Compound & Space group & Functional & Remark & Excess enthalpy over a mechanical mixture of P63/mmc Mg₂Cu₃Si and P63/mmc Cd₂Cu₃Si [meV/atom] \\
\hline
magnesium cadmium copper silicide Mg₃CdCu₆Si₂ & P3m1 & TM & doubtful: it includes the strain energy of another functional's geometry & -6.185 \\